DFT (r2SCAN) gives the (110) cubic ZnRh2Ge surface (space group Fm-3m, No. 225) a surface energy of 1.21 J/m2.